{"compound": "amorphous SiO2 with 4.1 OH/nm²", "system": "reaction O-[C3H9Si]* + Mo(NtBu)2(NMe2)2 → O-Mo(NtBu)2(NMe2)* + [C3H9Si]NMe2 (Mo(NtBu)2(NMe2)2 = bis(tert-butylimido)bis(dimethylamido)molybdenum) at a full inhibitor layer of (dimethylamino)trimethylsilane (bound by SiMe3(NMe2) + H* → SiC3H9* + C2H7N; 2.8 per nm²), cell footprint 1.45 nm²", "method": "ωB97M-V//r2SCAN+rVV10", "remark": "not checked against measurements; one patch of a glass that a learned potential made; the slab has a lower form", "ΔE_rxn (separated reactants → adsorbed products) [eV]": 0.89, "reaction energy including product desorption, relative to the separated reactants [eV]": -0.01}